Computed values

crystal & system & functional & remark & initial-state ΔBE(C 1s) vs. defect-free crystal (single atom at r = 1.9 Å from defect center) [eV] & C 1s core-electron binding energy shift ΔCEBE referenced to defect-free bulk (initial-state model, mean of 2 atoms at a distance of 2.2 Å from the defect centre) [eV] & C 1s core-electron binding energy shift ΔCEBE referenced to defect-free bulk (initial-state model, mean of 2 atoms at a distance of 2.3 Å from the defect centre) [eV] & initial-state ΔBE(C 1s) vs. defect-free crystal (single atom at r = 2.6 Å from defect center) [eV] & initial-state ΔBE(C 1s) vs. defect-free crystal (single atom at r = 3.6 Å from defect center) [eV] \\
\hline
4H-silicon carbide & tantalum interstitial, 4H, q = +3 & r2SCAN & such values missed their lab check & 2.07 & 2.30 & 2.21 & 1.86 & 1.19 \\